Q: What does PBE+D3 give for tetragonal silver tetrachloroaluminate (AgAlCl4) (P-42c, no. 112)?
A: The harmonic mean of the directional hole effective masses is 1.652 mₑ.

Task: estimate the DFT-PBEsol result for rhombohedral CaFe2O6Ti (R3, no. 146) (remark: doubtful).
Answer: harmonic mean of the directional hole effective masses 4.088 mₑ

Q: What does revPBE give for orthorhombic AsCdISr (Pmm2, no. 25) (remark: doubtful)?
A: The harmonic mean of the directional hole effective masses is 2.313 mₑ.

Q: What does r²SCAN+D3(BJ) give for hieratite (KSF) (-0.8% uniaxial deformation along [001]) (remark: doubtful)?
A: The harmonic mean of the directional hole effective masses is 6.347 mₑ.

Task: estimate the SCAN result for orthorhombic As2Ga2InP (Imm2, no. 44).
Answer: harmonic mean of the directional hole effective masses 0.126 mₑ

Task: estimate the DFT-PBE result for Na2TaSbO6 (R-3).
Answer: harmonic mean of the directional hole effective masses 2.551 mₑ

Q: What does AM05 give for paraelectric lithium metatantalate (pressurized to 4 GPa) (remark: doubtful)?
A: The harmonic mean of the directional hole effective masses is 1.610 mₑ.

Q: What does DFT-PBE give for In2GaAlS6 (Cm)?
A: The harmonic mean of the directional hole effective masses is 1.046 mₑ.

Task: estimate the DFT-PBE result for orthorhombic O6Si2Zr (C222, no. 21) (pressurized to 12 GPa) (remark: doubtful).
Answer: harmonic mean of the directional hole effective masses 1.643 mₑ

Q: What does DFT-PBE give for trigonal AlGa3In2N6 (P3m1, no. 156)?
A: The harmonic mean of the directional hole effective masses is 0.401 mₑ.

Q: What does GFN1-xTB (tight binding) give for monoclinic C6Si5Sn (Cm, no. 8) (-1.2% (001) biaxial strain)?
A: The harmonic mean of the directional hole effective masses is 0.908 mₑ, the strain energy per atom is 3.827 meV per atom and the average in-plane stress (σ_xx + σ_yy)/2 (tensile > 0) is -4.428 GPa.

Q: What does DFT-PBEsol give for CsSi (I41/acd) (+2.25% biaxial strain in the (100) plane, other dimensions held)?
A: The harmonic mean of the directional hole effective masses is 1.257 mₑ, the strain energy per atom is 3.822 meV per atom and the average in-plane stress (σ_xx + σ_yy)/2 (tensile > 0) is 0.746 GPa.